DFT results

Crystal & Symmetry & Theory & Result \\
\hline
Ac$_{2}$CuCoO$_{6}$ & C2/m & r²SCAN+U & magnetisation μ$_{0M}$ 0.19 T \\
Zr3MoAl8 & R3m & r2SCAN meta-GGA & volume-normalized absorption cross section of a small nanosphere in water (400–700 nm) 11 μm²/μm³; volume-normalized absorption cross section of a small nanosphere in water (700–1350 nm) 5.0 μm²/μm³ \\
VMoGaC & P$\bar{3}$m1 & r2SCAN meta-GGA & density of states at the Fermi level 0.42 per eV per atom \\
Sr$_{3}$BiAs & P2$_{1}$/c & r²SCAN+rVV10 & n-type DOS effective mass 0.17 m₀; electron effective density of states (Nc) at 300 K 1.7e+18 per cm³; gap to the next-higher conduction band 0.60 eV; hole mass 1.4 m₀; m$_{h}$* (DOS) 2.8 m₀; effective density of states at the valence band edge at 300 K 1.2e+20 per cm³ \\